Simulation summary

Calculations on the (001) CaNNi surface (space group P4_2/mmc) (nonmagnetic calculation) with r2SCAN yield a γ_surf of 1.4 J/m².
Calculations on the (20-23) AuGeY surface (space group P6_3mc) with r2SCAN yield a γ_surf of 1.3 J/m².